{"formula": "amorphous oxide of Ga and Zn in the atomic ratio 1:2", "case": "Ga atom (neighbours O at 1.82, 1.82 and 1.88 Å; H at 1.64 Å; nearest metal Zn at 2.80 Å; 1.64 Å from the defect) at an O vacancy holding two H (charge 0; as two H on metals; the missing O was bonded to 2 Ga and 1 Zn; nearest metals Ga at 1.8 Å, Zn at 2.0 Å, Zn at 2.5 Å, Zn at 2.6 Å and Zn at 3.5 Å)", "xc": "r2SCAN ΔSCF", "remark": "not checked against measurements; a learned potential made the glass; includes a lasting rearrangement of the glass", "ΔE_B(Ga 2p) with respect to the pristine-film Ga average [eV]": -0.17}
{"formula": "low-density amorphous InGaZnO4 (5.53 g/cm³)", "case": "Ga atom (neighbours O at 1.82, 1.85 and 1.87 Å; H at 1.60 Å; nearest metal Zn at 2.88 Å; 1.6 Å from the defect) at an O vacancy holding two H (charge +2; as one H on metal and a hydroxyl; the missing O was bonded to 1 In and 2 Ga; nearest metals Ga at 1.7 Å, In at 2.2 Å, Ga at 2.5 Å, Zn at 3.0 Å and Ga at 3.5 Å)", "xc": "r2SCAN ΔSCF", "remark": "not checked against measurements; a learned potential made the glass; without the cell's charged background, about 0.2 eV higher per unit of positive charge", "ΔE_B(Ga 2p) with respect to the pristine-film Ga average [eV]": 0.08}